First-principles data

hexagonal LaBr3 in P63/m, holes | HSE06 + SOC | Seebeck coefficient at 900 K (doping 1e+18 per cm³) 750 μV/K | Seebeck coefficient at 900 K (doping 1e+19 per cm³) 552 μV/K | Seebeck coefficient at 900 K (doping 1e+20 per cm³) 354 μV/K | Seebeck coefficient at 900 K (doping 1e+21 per cm³) 165 μV/K